PBEsol predicts that tetragonal Ti₄Fe₃Pd [No. 123] has a magnetic moment of 0.06 μB per atom. r2SCAN predicts that the (001) surface of SrMgSn [Pnma] (13.1 Å film) has a mean distance to the nearest neighbour of 3.051 Å, a distance between the film's outermost nuclei of 12.16 Å and a shortest distance between two atoms of 2.825 Å. r2SCAN predicts that a tetragonal Hf₂TaAu(110) slab [No. 123] (t_film = 11.8 Å) has a surface energy of 2.01 J/m². PBEsol predicts that a neutral zinc vacancy (next to 4 Te) in monoclinic ordered Mg₀.₂₅Zn₀.₇₅Se₀.₂₅Te₀.₇₅ [No. 8] (32-atom cell, μ_i = μ_i(pure element)) has a formation energy of 2.28 eV. r2SCAN predicts that a hexagonal LaRhIn(101̄0) slab [No. 189] (t_film = 13.1 Å) has a surface energy of 1.06 J/m². TM predicts that potassium substituting for barium in tetragonal BaPdAlSi₂ [No. 119] (substituted fraction x = 1/5) has a density of states within about 0.4 eV of the Fermi level of 0.294 states/eV per atom. HSE06 predicts that Ti substituting for Nb in Cu3Nb2O8 [P-1] (1 in 4) (remark: not the ground state) has a calculated gap between filled and empty levels of 1.516 eV, a net spin moment of the cell of 5 μB and a largest spin moment on one atom of 0.745 μB. r2SCAN gives a neutral platinum vacancy (5-fold site) in tetragonal Y₂CrPt₃Si₄ [No. 115] (30-atom simulation cell) a mean outward shift of the defect site's first shell of neighbours of -0.225 Å and a largest shift of a host atom of 0.292 Å. SG4 predicts that monoclinic ordered Hf₁.₅Zr₀.₅Ni₂GaBi [No. 5] has a volume of 18.0 Å³ per atom. HSE06 predicts that a neutral nitrogen vacancy (site 2 of 5) in monoclinic Ga₈N₇P [No. 8] (32-atom cell, μ_i = μ_i(pure element)) (remark: doubtful: it includes the strain energy of another functional's geometry) has a formation energy of 2.95 eV. HSE06 gives a rhombohedral CoRhF₆(112̄0) slab [No. 148] (t_film = 5.0 Å) a magnetic moment of 0.50 μB per atom. r2SCAN predicts that bismuth substituting for tin in orthorhombic CdSnO₃ [No. 62] (substituted fraction x = 1/8) has a substitution energy of 3.13 eV. r2SCAN+rVV10 gives Ag substituting for Ca in CaCdC2O6 [R-3] (1 in 4) a net spin moment of the cell of 1 μB and a largest spin moment on one atom of 0.412 μB. r2SCAN gives Ga substituting for Co (site 5 of 5) in IrCo14Ni [P4/mmm] (1 in 28) a substitution energy of -0.26 eV. HISS predicts that the (10-11) surface of Zr2N2Se [P63/mmc] (9.2 Å film) has a calculated smallest direct gap of 2.181 eV. r2SCAN predicts that orthorhombic ordered GaP₀.₄As₀.₆ [No. 44] has a hole mass (harmonic mean over directions) of 0.180 m_e. HSE06 gives the (010) surface of NiAuZn3 [P21/m] (7.3 Å film) a density of states within about 0.2 eV of the Fermi level of 0.301 states/eV per atom. PET-OMat-S (machine-learned potential) predicts that monoclinic ordered Cd₀.₇₅Zn₀.₂₅Te₀.₂₅Se₀.₇₅ [No. 8] has a formation energy of -0.59 eV per atom. HSE06 gives a cubic Mg₂NiAg(110) slab [No. 225] (t_film = 8.9 Å) (remark: doubtful) a work function of 3.93 eV. DD-r2SCANH predicts that trigonal CaMg₅Se₆ [No. 157] has a calculated band gap of 4.40 eV. r2SCAN-L gives a (100) thin film of Pd₇In (≈8 Å thick, In → Cd substitution at the outermost In sites) a density of states within about 0.2 eV of the Fermi level of 1.403 states/eV per atom. SevenNet-0+D3(BJ) (machine-learned potential) predicts that phosphorus substituting for oxygen (site 3 of 3) in monoclinic MgY₂HfO₆ [No. 14] (substituted fraction x = 1/24) has a substitution energy of 7.21 eV. HSE06 gives tetragonal La₅AlSe₈ [No. 82] a calculated gap between filled and empty levels of 1.072 eV. MACE-MPA-0 (machine-learned potential) gives a neutral boron interstitial in cubic HfPtCuIn [No. 216] (32-atom cell, μ_i = μ_i(pure element)) a formation energy of 1.77 eV.